Computed values

[rev-vdW-DF2//r2SCAN+rVV10] α-AlF3(01-12) plus one AlF3 unit, reaction Al* + 3 F* + 2 HNMe2(g) → AlF(NMe2)2(g) + 2 HF(g) at the added Al atom (originally bonded to 5 F), in-plane supercell area: 1.92 nm2 (remark: r2SCAN+rVV10 missed its lab check on which materials etch): overall reaction energy per atom removed = 4.76 eV
[rev-vdW-DF2//r2SCAN+rVV10] fluorinated α-Al2O3(0001) with 15.3×10¹⁴ F/cm², reaction Al* + 3 F* + 2 H2O(g) → Al vacancy + AlF(OH)2(g) + 2 HF(g) at a top Al atom (originally bonded to 3 O and 3 F), in-plane supercell area: 1.37 nm2 (remark: r2SCAN+rVV10 missed its lab check on which materials etch): overall reaction energy per atom removed = 4.92 eV
[HSE06-D3(BJ)//r2SCAN+rVV10] bulk crystalline In2O3 (space group Ia-3), etch reaction 1/2 In2O3(s) + 3 CH3OH(g) → In(OCH3)3(g) + 1.5 H2O(g) (remark: only r2SCAN+rVV10 has a lab check's verdict): overall reaction energy per atom removed = 2.81 eV
[RPBE//r2SCAN+rVV10] m-ZrO2(-111) fluorinated to 18.0 F per nm², reaction Zr* + 4 F* + 2 Hacac(g) → Zr vacancy + ZrF2(acac)2(g) + 2 HF(g) at a top Zr atom (originally bonded to already come out onto the surface, 6.4 Å from its site, and has 6 F), on a reconstructed surface, cell area 1.33 nm² (remark: r2SCAN+rVV10 missed its lab check on which materials etch; the surface has many rebuilt forms, and lower ones may exist; the surface is metastable, as it has a lower form): overall reaction energy per atom removed = 1.21 eV
[r2SCAN+rVV10] F-terminated wurtzite ZnO(10-10) with 11.9 F/nm², reaction Zn* + 2 F* + 2 HCOOH(g) → Zn vacancy + Zn(HCOO)2(g) + 2 HF(g) at a top Zn atom (originally bonded to 4 F and 1 O), in-plane supercell area: 1.34 nm2 (remark: this method missed its lab check on which materials etch; the surface is metastable, as it has a lower form): overall reaction energy per atom removed = 2.24 eV
[HSE06-D3(BJ)//r2SCAN+rVV10] m-HfO2(-111) fluorinated to 18.3 F per nm², reaction Hf* + 4 F* + Sn(acac)2(g) → Hf vacancy + HfF3(acac)(g) + SnF(acac)(g) at a top Hf atom (originally bonded to already come out onto the surface, 6.3 Å from its site, and has 6 F), on a reconstructed surface, cell area 1.31 nm² (remark: r2SCAN+rVV10 missed its lab check on which materials etch; the surface has many rebuilt forms, and lower ones may exist; the surface is metastable, as it has a lower form): overall reaction energy per atom removed = 2.12 eV
[RPBE//r2SCAN+rVV10] bulk HfF4 (space group C2/c), etch reaction HfF4(s) + 3 HNMe2(g) → HfF(NMe2)3(g) + 3 HF(g) (remark: only r2SCAN+rVV10 has a lab check's verdict): overall reaction energy per atom removed = 4.24 eV
[rev-vdW-DF2//r2SCAN+rVV10] bulk crystalline LaF3 (space group P-3c1), etch reaction LaF3(s) + NH3(g) → LaF3(NH3)(g) (remark: only r2SCAN+rVV10 has a lab check's verdict): overall reaction energy per atom removed = 3.02 eV
[ωB97M-V//r2SCAN+rVV10] beta-ZrF4 (100), reaction Zr* + 4 F* + NH3(g) → Zr vacancy + ZrF4(NH3)(g) at a top Zr atom (originally bonded to 6 F), in-plane supercell area: 1.54 nm2 (remark: not checked against measurements): overall reaction energy per atom removed = 2.44 eV
[HSE06-D3(BJ)//r2SCAN+rVV10] NiCl2(10-14), reaction Ni* + 2 Cl* + 2 THF(g) → Ni vacancy + NiCl2(THF)2(g) at a top Ni atom (originally bonded to 5 Cl), in-plane supercell area: 1.44 nm2 (remark: not checked against measurements): overall reaction energy per atom removed = 1.44 eV
[r2SCAN+rVV10] fivefold site of GaF3(01-12), reaction Ga* + 3 F* + Sn(acac)2(g) → Ga vacancy + GaF2(acac)(g) + SnF(acac)(g) at a top Ga atom (originally bonded to 5 F), in-plane supercell area: 2.01 nm2 (remark: this method missed its lab check on which materials etch): overall reaction energy per atom removed = 3.44 eV
[HSE06-D3(BJ)//r2SCAN+rVV10] ScF3(100) (6-fold coordinated site), reaction Sc* + 3 F* + 3 CH4(g) → Sc vacancy + Sc(CH3)3(g) + 3 HF(g) at a top Sc atom (originally bonded to 6 F), in-plane supercell area: 1.62 nm2 (remark: r2SCAN+rVV10 missed its lab check on which materials etch; includes a rearrangement of the surface; the vacancy's form may be peculiar to r2SCAN+rVV10): overall reaction energy per atom removed = 12.86 eV